Simulation summary

r2SCAN+D4 run on rhombohedral LaC9 in R-3m, non-spin-polarized finished: volume = 10.4 Å³/atom
the study of adsorption in BEEF-vdW (on RPBE's structures) run on hexagonal Cu5Si (0001) surface in P-62m finished: spread of the adsorption energy of H over BEEF-vdW's ensemble = 0.10 eV, spread of the adsorption energy of O over BEEF-vdW's ensemble = 0.24 eV, spread of the adsorption energy of H less that of O over BEEF-vdW's ensemble = 0.27 eV
HSE06 hybrid DFT run on trigonal BaMgO2 in P3121 finished: calculated band gap = 4.71 eV
r2SCAN meta-GGA run on wurtzite BeO in P63mc, (10-10) surface finished: adsorption energy of H2O on a metal or metalloid ion = -1.13 eV, adsorption energy of NH3 on a metal or metalloid ion = -1.17 eV, adsorption energy of H2O on a metal or metalloid ion less that of NH3 = 0.05 eV